(150)-oriented Y₃Ge₇ surface (No. 65) by r²SCAN => γ_surf 0.7 J m-2